Simulation summary

MS1 predicts that Ca$_{2}$IrH$_{5}$ [I4mm, tetragonal] (in the unit cell of Sr$_{2}$IrH$_{5}$) has a calculated smallest direct gap of 1.086 eV.
r2SCAN+rVV10 predicts that NaAgF$_{6}$ [R$\bar{3}$, rhombohedral] (+2% strain along [1$\bar{1}$00], no Poisson relaxation) has a calculated smallest direct gap of 1.999 eV.